First-principles data

Crystal	Case	Theory	Remark	ΔH_rxn(298 K) [eV]
reaction IrCl(CO)3(g) + 1/4 Si2H6(g) → Ir(s) + 1/2 SiCl2(g) + 3 CO(g) + 3/4 H2(g)	-	CCSD(T) with measured sublimation enthalpies	-	1.24
gas-to-solid reaction forming one TiSi2(s) from Ti(C6H6)2(g) and 4 SiHCl3(g), with 2 C6H6(g), 2 SiCl4(g) and 4 HCl(g) as by-products	-	ωB97M(2) with measured sublimation enthalpies and rev-vdW-DF2's formation energy of the solid	the same calculation in ωB97M-V missed its lab check	1.20
the reaction Ru(EtCp)2(g) + 5 CH3CH2OH(g) → Ru(s) + 5 CH3CHO(g) + 7 C2H4(g)	-	CCSD(T) with measured sublimation enthalpies	-	6.39
net deposition reaction MoF5 (g) + 13⁄2 SiHCl3 (g) -> MoSi2 (s) + 13⁄4 SiCl4 (g) + 5⁄4 SiF4 (g) + 13⁄2 HCl (g)	-	ωB97M(2) with measured sublimation enthalpies and rev-vdW-DF2's formation energy of the solid	the same calculation in ωB97M-V missed its lab check	-3.57
reaction RhCl(PF3)2(g) + O2(g) → Rh(s) + 2 POF3(g) + 1/2 Cl2(g)	-	CCSD(T) with measured sublimation enthalpies	-	-5.59
reaction Ti(CH3CH(CH3)O)4(g) + Al(C2H5)3(g) → TiAl(s) + 2 CH3CH2CH3(g) + 2 CH3CHCH2(g) + C2H4(g) + 4 CO(g) + 11/2 H2(g)	-	ωB97M-V with measured sublimation enthalpies and rev-vdW-DF2's formation energy of the solid	this method missed its lab check	9.47
molybdenum film growth reaction Mo(CH2CHCHCH2)3(g) + 12 NH3(g) → Mo(s) + 12 HCN(g) + 21 H2(g)	-	ωB97M-V with measured sublimation enthalpies	this method missed its lab check	19.52
reaction 1/3 [CuCl]3(g) + 1/3 NH3(g) → Cu(s) + 1/6 N2(g) + HCl(g)	-	ωB97M-V with measured sublimation enthalpies	this method missed its lab check	0.14
the reaction 2 Ru(tmm)(CO)3(g) + 7 SiH2Cl2(g) → Ru2Si3(s) + 4 SiCl2(g) + 4 C2H2(g) + 6 CO(g) + 6 H2(g) + 6 HCl(g)	tmm: trimethylenemethane	CCSD(T) with measured sublimation enthalpies and rev-vdW-DF2's formation energy of the solid	-	17.82
reaction 2 RhCp(CO)2(g) + 11 AlH(CH3)2(g) → Rh2Al9(s) + 2 AlCp(g) + 5/2 C2H2(g) + 4 CO(g) + 2 H2(g) + 17 CH4(g)	-	ωB97M-V with measured sublimation enthalpies and rev-vdW-DF2's formation energy of the solid	this method missed its lab check	-10.13
reaction TaCp(CO)4(g) + 3/2 [AlI3]2(g) + 5 H2(g) → Al3Ta(s) + CpH(g) + 4 CO(g) + 9 HI(g)	-	CCSD(T) with measured sublimation enthalpies and rev-vdW-DF2's formation energy of the solid	-	11.25
reaction CoCp(CO)2(g) + 2 SiHCl3(g) + 1/2 H2(g) → CoSi(s) + SiCl4(g) + CpH(g) + 2 CO(g) + 2 HCl(g)	-	ωB97M(2) with measured sublimation enthalpies and rev-vdW-DF2's formation energy of the solid	the same calculation in ωB97M-V missed its lab check	3.22